Computed values

Formula, System, Functional, Remark, "E_B(I 3d5/2) − E_B(I 3d5/2, I bonded to Hf in HfI4 gas) [eV]"
pristine p(2×2)-reconstructed Ge(100) with buckled dimers, "I atom (bonded to Hf, and to Ge of the surface; I-Hf 2.86 Å, I-surface Ge 2.92 Å; one of 2 alike) of intact adsorbed HfI4, coverage 0.78 per nm²", HSE06 ΔSCF on r2SCAN+rVV10 geometries, not checked against measurements, -1.60